At the HSE06 hybrid DFT level, a substitutional fluorine impurity at the oxygen site next to a vacant oxygen site (FO–VO) in low quartz (SiO₂) (charge 0, spin 1/2, about C1 symmetry, nucleus: F with 1 Si at 1.59 Å, part of the defect, 2.83 Å from the atom with the most spin) shows a local spin population from Voronoi analysis of 0.012 electrons and a p-projected spin magnetization within the atom's PAW sphere of 0.002 electrons.